Computed values

Compound; Space group; Theory; Result
Mg14ZnAlO16; Pmmm, #47; r2SCAN; "shortest Al–O distance 1.83 angstrom; shortest Mg–O distance 1.99 angstrom; shortest Zn–O distance 2.10 angstrom"
Nb3Mn8Ga; P3m1, #156; r2SCAN; "Mn–Mn nearest-neighbor distance 2.42 angstrom; Nb–Nb nearest-neighbor distance 2.82 angstrom; shortest Mn–Ga distance 2.84 angstrom; shortest Nb–Mn distance 2.87 angstrom"
CsAmTe2; R-3m, #166; r2SCAN+rVV10; "shortest Am–Te distance 3.16 angstrom; shortest Cs–Te distance 3.81 angstrom"
ZrNiBC; P4/nmm, #129; r2SCAN; "shortest B–C distance 1.52 angstrom; shortest Ni–B distance 2.06 angstrom; shortest Zr–C distance 2.21 angstrom"
La2NiAu3Al4; P-4m2; r2SCAN; "shortest Au–Al distance 2.52 angstrom; shortest Ni–Al distance 2.52 angstrom; shortest La–Au distance 3.35 angstrom"
SrHfZr2N4; R3m, #160; r2SCAN; "shortest Hf–N distance 2.20 angstrom; shortest Zr–N distance 2.23 angstrom; shortest Sr–N distance 2.60 angstrom"
AgSn3Cl7; P2_1, #4; r2SCAN+rVV10; "shortest Ag–Cl distance 2.50 angstrom; shortest Sn–Cl distance 2.52 angstrom"
Rh3Pt5; P4/mmm, #123; r2SCAN; shortest Rh–Pt distance 2.74 angstrom
C17H17NO; P21; r2SCAN+rVV10; "shortest H–N distance 1.02 angstrom; shortest C–H distance 1.08 angstrom; shortest C–O distance 1.24 angstrom; C–C nearest-neighbor distance 1.34 angstrom"
NaPuO4; P2_1/c, #14; r2SCAN; "shortest Pu–O distance 1.81 angstrom; shortest Na–O distance 2.36 angstrom"
RbYMo2O8; P-3m1, #164; r2SCAN; "shortest Mo–O distance 1.72 angstrom; shortest Y–O distance 2.24 angstrom; shortest Rb–O distance 3.03 angstrom"
NaBiTeS; R3m, #160; r2SCAN+rVV10; "shortest Na–S distance 2.88 angstrom; shortest Bi–S distance 2.90 angstrom; shortest Bi–Te distance 3.08 angstrom"
Ca2Ag7; Cmcm; r2SCAN; "Ag–Ag nearest-neighbor distance 2.73 angstrom; shortest Ca–Ag distance 3.18 angstrom"
Y3Cu3Ga8; C2/m, #12; r2SCAN; "shortest Cu–Ga distance 2.42 angstrom; Ga–Ga nearest-neighbor distance 2.63 angstrom; shortest Y–Ga distance 2.99 angstrom"
LiAlB2O5; C2/c, #15; r2SCAN; "shortest B–O distance 1.35 angstrom; shortest Al–O distance 1.73 angstrom; shortest Li–O distance 1.97 angstrom"
Sc2NiPt; Amm2, #38; r2SCAN; "shortest Ni–Pt distance 2.64 angstrom; shortest Sc–Ni distance 2.66 angstrom; shortest Sc–Pt distance 2.70 angstrom"
HgBeS2; Pmn2_1, #31; r2SCAN; "shortest Be–S distance 2.08 angstrom; shortest Hg–S distance 2.51 angstrom"
Y2ScAl2; Immm, #71; r2SCAN; "Al–Al nearest-neighbor distance 2.69 angstrom; shortest Sc–Al distance 2.89 angstrom; shortest Y–Al distance 3.16 angstrom"
Zn2Ga5Sn; Immm, #71; r2SCAN; "shortest Zn–Ga distance 2.54 angstrom; shortest Zn–Sn distance 2.95 angstrom"
La3MnAl3Si2; P-62m, #189; r2SCAN; "shortest Mn–Al distance 2.79 angstrom; shortest Al–Si distance 2.84 angstrom; shortest La–Mn distance 2.97 angstrom"
Mg2PdSi2; P4/mbm; r2SCAN; "Si–Si nearest-neighbor distance 2.39 angstrom; shortest Pd–Si distance 2.45 angstrom; shortest Mg–Si distance 2.71 angstrom"
Sr3GeO; Imma, #74; r2SCAN+rVV10; "shortest Sr–O distance 2.53 angstrom; shortest Sr–Ge distance 3.16 angstrom"
Rb2CdSnSe4; I-42m, #121; r2SCAN+rVV10; "shortest Sn–Se distance 2.55 angstrom; shortest Cd–Se distance 2.70 angstrom; shortest Rb–Se distance 3.48 angstrom"
YRh3C; Pm-3m; r2SCAN; "shortest Rh–C distance 2.08 angstrom; shortest Y–Rh distance 2.93 angstrom"
Ba6AgAu5; Immm; r2SCAN; "shortest Ba–Au distance 3.44 angstrom; shortest Ba–Ag distance 3.49 angstrom"
SrPt2Zn9; I41/amd; r2SCAN; "shortest Pt–Zn distance 2.59 angstrom; shortest Sr–Zn distance 3.35 angstrom"
Ca12Bi4PN3; Im-3m, #229; r2SCAN+rVV10; "shortest Ca–N distance 2.33 angstrom; shortest Ca–P distance 2.66 angstrom; shortest Ca–Bi distance 3.53 angstrom"
ScPt2Cu; Pmmm, #47; r2SCAN; "shortest Pt–Cu distance 2.70 angstrom; shortest Sc–Pt distance 2.77 angstrom"
TaWB; Cmcm, #63; r2SCAN; "B–B nearest-neighbor distance 1.90 angstrom; shortest Ta–B distance 2.39 angstrom; shortest W–B distance 2.46 angstrom"
Sr3B2N4; P2_12_12_1, #19; r2SCAN; "shortest B–N distance 1.33 angstrom; shortest Sr–N distance 2.53 angstrom"
C3H12Ga2N2Se7; P2_1, #4; r2SCAN+rVV10; "shortest N–H distance 1.03 angstrom; shortest H–C distance 1.09 angstrom; shortest H–Se distance 2.31 angstrom; Se–Se nearest-neighbor distance 2.35 angstrom; shortest Ga–Se distance 2.38 angstrom"
Ce2NpTaN6; P21/c; r2SCAN; "shortest Ta–N distance 2.08 angstrom; shortest Np–N distance 2.12 angstrom; shortest Ce–N distance 2.35 angstrom"